Formula	Symmetry	Functional	Energy of formation [eV/atom]
Mg2Ru2Ge	I4/mmm	r2SCAN	-0.15
LiPt3BeZn	P4mm	r2SCAN	-0.67
ordered LiGaTe1.5S0.5	C2	r2SCAN	-0.84
TaOs	P4/mmm	r2SCAN	-0.30
ScRh6P4	P-6m2	PBE	-0.88
Th2N2I	I4/mmm	r2SCAN	-1.83
Ni8Ga9	P-3m1	r2SCAN	-0.37
SrSb4	Im-3m	r²SCAN+rVV10	0.17